DFT results

Calculations on silver diffusion via vacancies in cubic ZrC (No. 225) (Zr-site substitutional–vacancy pair, vacancy also on the Zr site) with optB86b-vdW on r²SCAN geometries (remark: not checked against measurements; a lower resting form isn't counted; an upper bound; a lower path may be missing; activation energies built on it missed their lab check) yield a barrier to long-range 3D migration of 4.28 eV and a peak energy of the highest impurity–vacancy exchange step, measured from the most strongly bound impurity–vacancy pair of 3.39 eV.